First-principles data

V14MoIr (P4/mmm) was studied in r²SCAN, where its resistivity–mean free path product along the worst axis equals 5.66 ×10⁻¹⁶ Ω m² and its current spin polarization equals -1 %.